formula & symmetry & theory & density of states within about 0.2 eV of the Fermi level [states/eV per atom] \\
\hline
Ti$_2$Nb$_2$CN$_3$ & #123 & HISS & 0.332 \\